With SevenNet-l3i5 (machine-learned potential), we obtain for tetragonal NbRh (P4/mmm, tetragonal) (-0.8% biaxial strain in the (100) plane) an energy relative to the unstrained cell of 1.283 meV/atom and a mean in-plane stress, positive in tension of -1.546 GPa.
Calculations on monoclinic LuScAu2O6 (P2/m, monoclinic) (+4.5% biaxial strain in the (100) plane, other dimensions held) with mBEEF yield an energy relative to the unstrained cell of 56.05 meV/atom and a mean in-plane stress, positive in tension of 14.15 GPa.
Calculations on trigonal In2GaTe2Se (P-3m1, trigonal) (+1.5% biaxial strain in the (11-20) plane) with DFT-LDA yield an energy relative to the unstrained cell of 2.845 meV/atom and a mean in-plane stress, positive in tension of 1.339 GPa.
Calculations on antifluorite potassium sulfide (+2% uniaxial strain along [111]) with WC yield an energy relative to the unstrained cell of 0.653 meV/atom and a uniaxial stress, positive in tension of 0.456 GPa.
Calculations on orthorhombic BaPb3S4 (Cmmm, orthorhombic) (+0.8% uniaxial strain along [010]) with DFT (PBEsol) yield an energy relative to the unstrained cell of 0.695 meV/atom and a uniaxial stress, positive in tension of 1.007 GPa.
Calculations on trigonal B3P2Sb (P3m1, trigonal) (+1.5% biaxial strain in the (0001) plane) with DFT (r2SCAN) yield an energy relative to the unstrained cell of 6.603 meV/atom and a mean in-plane stress, positive in tension of 5.097 GPa.
With DFT (PBEsol), we obtain for monoclinic ordered Sn0.125Ge0.125Si0.75 (Pm, monoclinic) (+0.75% shear strain between [100] and [001]) an energy relative to the unstrained cell of 0.155 meV/atom and a shear stress of 0.303 GPa.
With DFT (r2SCAN), we obtain for orthorhombic ordered Ge0.5Si0.5O2 (Cmmm, orthorhombic) (+1.5% shear strain between [001] and [100]) an energy relative to the unstrained cell of 1.406 meV/atom and a shear stress of 3.480 GPa.